Simulation summary

Calculations on Te-I with r²SCAN and r²SCAN+rVV10 yield a highest infrared-active longitudinal optical mode frequency of 138 1/cm.
Calculations on cubic CuCo4InSe8 (F-43m) with r2SCAN yield a highest infrared-active longitudinal optical mode frequency of 294 1/cm.
With r²SCAN and r²SCAN+rVV10, we obtain for orthorhombic BaLaAgS3 (Cmcm) a highest infrared-active longitudinal optical mode frequency of 283 1/cm.
Calculations on orthorhombic Ba2BiAlSe5 (Cmc21) with r²SCAN and r²SCAN+rVV10 yield a highest infrared-active longitudinal optical mode frequency of 397 1/cm.
With PBEsol+U, we obtain for tetragonal KRuO4 (I41/a) a highest infrared-active longitudinal optical mode frequency of 907 1/cm.
With r2SCAN, we obtain for monoclinic In3AlN4 (Cm) a highest infrared-active longitudinal optical mode frequency of 699 1/cm.
Calculations on CaGe(BO3)2 (R-3) with r2SCAN yield a highest infrared-active longitudinal optical mode frequency of 1413 1/cm.
With r2SCAN, we obtain for monoclinic La2CuS4 (P21/c) a highest infrared-active longitudinal optical mode frequency of 336 1/cm.
With r²SCAN and r²SCAN+rVV10, we obtain for triclinic K2Au2SnS4 (P-1) a highest infrared-active longitudinal optical mode frequency of 372 1/cm.
Calculations on monoclinic VS3 (P21/m) with r²SCAN+rVV10 and PBEsol+U yield a highest infrared-active longitudinal optical mode frequency of 601 1/cm.
With r²SCAN and r²SCAN+rVV10, we obtain for orthorhombic BaAu2GeSe4 (I222) a highest infrared-active longitudinal optical mode frequency of 280 1/cm.
With r2SCAN, we obtain for Ag2W2O7 (P-1) a highest infrared-active longitudinal optical mode frequency of 1003 1/cm.
With r2SCAN, we obtain for cubic TiRhAs (F-43m) a highest infrared-active longitudinal optical mode frequency of 304 1/cm.
With r²SCAN+U and HSE06, we obtain for monoclinic Fe(TeO3)F (P21/c) a highest infrared-active longitudinal optical mode frequency of 794 1/cm.
Calculations on Sr4RhNbO8 (Cmmm) with r2SCAN yield a highest infrared-active longitudinal optical mode frequency of 781 1/cm.
Calculations on tetragonal ScGeNbO6 (P42nm) with r2SCAN yield a highest infrared-active longitudinal optical mode frequency of 804 1/cm.
With r2SCAN, we obtain for Ba3Co(CN)3 (P63/m) a highest infrared-active longitudinal optical mode frequency of 1735 1/cm.
With r2SCAN, we obtain for CuAuIn2S4 (Fmm2) a highest infrared-active longitudinal optical mode frequency of 352 1/cm.
With r²SCAN+rVV10 and HSE06, we obtain for monoclinic KFeSe2 (C2/c) a highest infrared-active longitudinal optical mode frequency of 303 1/cm.
With r²SCAN+U and HSE06, we obtain for monoclinic CsCrP2O7 (P21/c) a highest infrared-active longitudinal optical mode frequency of 1274 1/cm.
With r²SCAN and r²SCAN+rVV10, we obtain for orthorhombic La3InS6 (Cmc21) a highest infrared-active longitudinal optical mode frequency of 349 1/cm.
With r2SCAN, we obtain for Bi(BF4)3 (P63/m) a highest infrared-active longitudinal optical mode frequency of 1316 1/cm.
With r2SCAN, we obtain for GeO2 (Cc) a highest infrared-active longitudinal optical mode frequency of 1017 1/cm.
With r²SCAN+U and PBEsol+U, we obtain for SrCrP2O7 (P21/c) a highest infrared-active longitudinal optical mode frequency of 1201 1/cm.
Calculations on orthorhombic LaOSe (Cmce) with r2SCAN yield a highest infrared-active longitudinal optical mode frequency of 487 1/cm.
With r2SCAN, we obtain for rhombohedral MgZnSeS (R3m) a highest infrared-active longitudinal optical mode frequency of 387 1/cm.
With r²SCAN and r²SCAN+rVV10, we obtain for orthorhombic ZrOF2 (Pca21) a highest infrared-active longitudinal optical mode frequency of 802 1/cm.
With r2SCAN, we obtain for half-Heusler TiIrAs a highest infrared-active longitudinal optical mode frequency of 290 1/cm.
Calculations on monoclinic MgV4O8 (Pm) with r²SCAN+U and HSE06 yield a highest infrared-active longitudinal optical mode frequency of 797 1/cm.
Calculations on tetragonal DyCrO4 (I4122) with r²SCAN+U and HSE06 yield a highest infrared-active longitudinal optical mode frequency of 948 1/cm.
Calculations on gamma-MnO2 (C2/m) with r²SCAN+U and HSE06 yield a highest infrared-active longitudinal optical mode frequency of 824 1/cm.
With r²SCAN+U and HSE06, we obtain for adamite-type Co2(PO4)(OH) a highest infrared-active longitudinal optical mode frequency of 3766 1/cm.